formula, space group, method, remark, decomposition energy for Se(s) loss [eV per Se atom]
Al3SbSe4, Pnma, r²SCAN+rVV10, the crystal is unstable, 1.13